Simulation summary

[DFT-r2SCAN] Al₃InSb₄ [I4̄2m]: static permittivity = 13
[DFT-PBEsol] Mo₂NbTa [P4/mmm]: density = 11.86 g/cm³, mean distance to the nearest neighbour = 2.766 Å, lattice constant a = 3.196 Å, lattice constant c = 6.385 Å, mean distance from the Mo site to its 13 nearest neighbours = 2.931 Å
[MS0] MoLiRb₂F₆ [Fm3̄m]: volume = 15 Å³ per atom
[DFT-r2SCAN] AlIn₃Mg₂O₈ [R3̄m]: mean electron mass = 0.30 electron masses